Q: What does r2SCAN meta-GGA give for hexagonal DyHfB4 (P6/mmm)?
A: The ρ is 9.77 g cm⁻³, the decomposition energy ΔEd (compound minus competing phases) is -18 meV atom⁻¹ and the D(EF) is 0.20 per eV per atom.